Calculated properties

crystal; symmetry; system; method; calculated smallest direct gap [eV]
Cs₂AgSbBr₆ (cesium silver antimony bromide); #225; in the unit cell of Cs₂AgSbI₆; PBE0@PBE; 3.246